[HSE] monoclinic zirconium(IV) oxide in P2_1/c, C_O center, charge -1, spin 1/2, on the O site with 4 Zr at a mean 2.21 Å, about C1 symmetry, nucleus: O with 3 Zr at 2.05 to 2.17 Å, 2.96 Å from the atom with the most spin (remark: this charge is never the stable one): ¹⁷O principal hyperfine coupling constant (smallest in magnitude) = -3.18 MHz, ¹⁷O HFC principal value A_ii (second largest in magnitude) = -3.28 MHz, ¹⁷O A-tensor eigenvalue of largest magnitude = -13.7 MHz, core correction A_1c to the ¹⁷O Fermi-contact hyperfine coupling = 2.70 MHz
[HSE06 + Boltzmann transport with a constant mean free path] Al1 Pt2 in Pnma, r2SCAN-optimized geometry with lattice parameters b < a < c (remark: not checked against measurements): relative resistivity change in a transverse magnetic field (orbital effect, averaged over three axes, B times mean free path of 100 T nm) = 1.4 %, relative resistivity change in a transverse magnetic field (orbital effect, averaged over three axes, B times mean free path of 1000 T nm) = 43 %, three-axis-averaged longitudinal orbital magnetoresistance at Bλ = 100 T·nm = 0.79 %, three-axis-averaged longitudinal orbital magnetoresistance at Bλ = 1000 T·nm = 21 %